DFT results

PET-OMat-S (machine-learned potential) gives Pt4Cu5 (I4/mmm) a lowest optical phonon at the zone centre (negative if imaginary) of 86.93 cm⁻¹.